Calculated properties

1. Ca2Ni3Si5 [Ibam], (101) surface, no spin: r2SCAN workfunction 3.91 eV
2. Ca2Ir3Al9 [Cmcm], (310) surface: r2SCAN workfunction 3.55 eV
3. Hf3Ti2Al3 (21-30) surface [P6_3/mcm]: r2SCAN workfunction 4.18 eV
4. Hf3RhO (041) surface [Cmcm]: r2SCAN workfunction 3.70 eV
5. Mg2In6Sn (001) surface [P-1]: r2SCAN workfunction 4.16 eV
6. BaPd5P3 [Cmcm], (130) surface: r2SCAN workfunction 3.90 eV
7. SrZn4Ge2 (131) surface [Cmmm]: r2SCAN workfunction 4.05 eV
8. ThFe2Al10 (010) surface [Cmcm]: r2SCAN workfunction 4.46 eV
9. YCu2Sn2 (112) surface [P4/nmm]: r2SCAN workfunction 4.27 eV
10. Na2Sr6Ir (110) surface [Fm-3m]: r2SCAN workfunction 2.60 eV
11. MnNi2In4 [P4/mmm], (112) surface: r2SCAN workfunction 4.36 eV
12. Sc3PbS [Cmcm], (130) surface: r2SCAN workfunction 3.65 eV
13. Hf4CO (011) surface [P2_1/c]: r2SCAN+rVV10 workfunction 3.58 eV
14. Ta2Ge (112) surface [I4/mcm]: r2SCAN workfunction 4.15 eV
15. Sm2TlH2 [I4/mmm], (105) surface: r2SCAN workfunction 3.36 eV
16. Rh2HfSi [Fm-3m], (110) surface: r2SCAN workfunction 4.13 eV